Computed values

Task: estimate the r2SCAN meta-GGA result for rhombohedral C1 Sc5 (R-3m, No. 166) (+3% shear strain between [11-20] and [1-100]).
Answer: computed E_gap 0.00 eV

Task: estimate the EAM (force field) result for cubic Fe4 Pd1 Pt1 (F-43m, No. 216).
Answer: v_L (polycrystal) 5.341 km/s, transverse sound velocity v_t of the polycrystalline aggregate 2.732 km/s and Debye temperature (elastic) 392.5 K

Task: estimate the WC result for tetragonal Ga1 La1 O4 Sr1 (I4mm, No. 107).
Answer: cell volume per atom 13.3 Å³ per atom

Task: estimate the HSE03 result for PuAl3 (Pm-3m) (+4.5% biaxial strain in the (001) plane) (remark: doubtful: the result may have an error that comes from the set-up or the analysis).
Answer: largest local magnetic moment (spin contribution) 4.765 μ_B

Q: What does HSE06+D3(BJ) give for monoclinic C13H10N4S5 (C2, No. 5)?
A: The computed E_gap is 1.20 eV.

Q: What does LAK give for PdIn (Pm-3m) (+3% biaxial strain in the (111) plane, other dimensions held)?
A: The density of states within about 0.2 eV of the Fermi energy is 0.376 states/eV per atom, the ⟨v_F⟩ is 9.737 10⁵ m/s, the strain energy is 19.61 meV/atom and the mean in-plane stress σ_∥ (positive = tensile) is 5.694 GPa.

Task: estimate the PET-OMAD-S (machine-learned potential) result for monoclinic Ge1 P1 Zr3 (Cm, No. 8) (Cm order with 50% unlike pairs).
Answer: B_0 122 GPa

Q: What does SCAN0 give for SrCuCrS3 (Cmcm) (spins parallel)?
A: The net spin moment is 0.50 Bohr magnetons per atom.

Q: What does r²SCAN+D3(BJ) give for orthorhombic F6 N1 O2 Sb1 (Cmmm, No. 65)?
A: The E_f is -1.77 eV per atom.

Task: estimate the MS1 result for tetragonal Br1 Cu1 Eu1 S1 (P4/nmm, No. 129).
Answer: density of states within about 0.2 eV of the Fermi energy 1.638 states/eV per atom, DOS spin polarization near E_F 97.74 % and largest local magnetic moment (spin contribution) 6.587 μ_B

Task: estimate the DFT (PBEsol) result for monoclinic Cr1 N2 W1 (Cm, No. 8) (-2.25% biaxial strain in the (001) plane, other dimensions held) (remark: doubtful).
Answer: strain energy 23.34 meV/atom

Q: What does optB88-vdW give for triclinic C10H20MgO12 (P-1, No. 2) (at 1.5 GPa)?
A: The direction-averaged hole mass m_h (harmonic mean) is 3.959 m_e.

Task: estimate the r2SCAN meta-GGA result for rhombohedral Ag1 F6 Ru1 (R-3, No. 148) (+2.4% uniaxial strain along [0001]).
Answer: largest local magnetic moment (spin contribution) 2.107 μ_B

Q: What does r2SCAN meta-GGA give for L10 VPt?
A: The Debye temperature (elastic) is 440.8 K.

Task: estimate the PET-OMat-S (machine-learned potential) result for hexagonal Al3 Nb2 Ru1 (P6_3/mmc, No. 194).
Answer: elastic stiffness coefficient c44 102.5 GPa, ν (Hill average) 0.254, v_L (polycrystal) 6.532 km/s, transverse sound velocity v_t of the polycrystalline aggregate 3.753 km/s and Debye temperature (elastic) 495.4 K

Task: estimate the r²SCANh result for tetragonal Cd4 Mn1 Se4 Te1 (I-4, No. 82).
Answer: computed E_gap 1.49 eV

Q: What does r2SCAN meta-GGA give for tetragonal Ag6 Ni1 (I4/mmm, No. 139)?
A: The D_calc is 10.31 g/cm3.

Task: estimate the DFT (PBEsol) result for rhombohedral Al3 In2 P5 (R3m, No. 160) (on the lattice of Ga2Al3P5).
Answer: electron effective mass 0.33 m_e

Task: estimate the rSCAN result for trigonal C6 Mo1 Nb2 Ta3 (P3m1, No. 156).
Answer: density of states within about 0.4 eV of the Fermi energy 0.381 states/eV per atom

Task: estimate the r2SCAN meta-GGA result for monoclinic Fe1 P4 Ru1 (P2/m, No. 10).
Answer: cell volume per atom 13.6 Å³ per atom

Task: estimate the DFT (PBEsol) result for V2GaS4 (I41/amd) (+2% uniaxial strain along [110], other dimensions held).
Answer: density of states within about 0.4 eV of the Fermi energy 0.634 states/eV per atom, largest local magnetic moment (spin contribution) 1.833 μ_B, strain energy 3.086 meV/atom and uniaxial normal stress (compression negative) 2.644 GPa

Q: What does PBEsol+D3(BJ) give for tetragonal Cd1 Li2 S4 Sn1 (I-42m, No. 121)?
A: The lowest zone-centre optic mode frequency (negative when imaginary) is 68.23 cm⁻¹.

Task: estimate the PBEsol+DMFT result for tetragonal Mn2 Si1 V1 (P4/mmm, No. 123).
Answer: largest local d moment surviving at long times in the paramagnet 0.406 μ_B, largest instantaneous d-shell magnetic moment 1.891 μ_B and quasiparticle mass renormalisation 1.503

Task: estimate the HSE06 hybrid DFT result for orthorhombic Al4 C1 O4 (Cmc2_1, No. 36) (+2% biaxial strain in the (001) plane).
Answer: computed minimum vertical band gap 5.112 eV and mean in-plane stress σ_∥ (positive = tensile) 5.047 GPa

Q: What does r2SCAN meta-GGA give for monoclinic Fe4 Mo3 Nb1 Ti4 (P2/m, No. 10) (at 4 GPa)?
A: The length of lattice vector a is 5.107 Å, the b-axis length is 5.108 Å, the cell length c is 6.588 Å, the D_calc is 7.687 g/cm3, the mean distance to the closest neighbouring atom is 2.532 Å and the min. Fe–1NN distance is 2.424 Å.

Q: What does r2SCAN meta-GGA give for CsGeSbI6 (P312)?
A: The G_VRH is 3.76 GPa, the isotropic Young's modulus in the Voigt–Reuss–Hill (VRH) scheme is 10.02 GPa, the elastic stiffness coefficient c11 is 18.79 GPa, the elastic stiffness coefficient c12 is 8.84 GPa and the elastic stiffness coefficient c13 is 7.48 GPa.

Task: estimate the PBEsol+SOC result for cubic Au2 Ga1 Mg1 (Fm-3m, No. 225) (+2.4% biaxial strain in the (001) plane) (remark: doubtful).
Answer: ⟨v_F⟩ 10.22 10⁵ m/s

Q: What does GFN1-xTB (tight binding) give for Ga5PAs3Sb (Imm2)?
A: The B_0 is 59 GPa.

Task: estimate the HSEsol result for tetragonal Cr1 Ir9 V2 (P4/mmm, No. 123).
Answer: computed E_gap 0.00 eV

Task: estimate the DFT (PBEsol) result for tetragonal As6 B7 N1 (I-4m2, No. 119).
Answer: E_f 0.06 eV per atom

Q: What does TASK give for hexagonal Au1 Bi1 Sr1 (P6_3/mmc, No. 194)?
A: The computed E_gap is 0.00 eV.

Q: What does r2SCAN meta-GGA give for orthorhombic Fe3 Mn2 Pd3 (Pmmm, No. 47) (remark: not the ground state)?
A: The cell volume per atom is 14.1 Å³ per atom.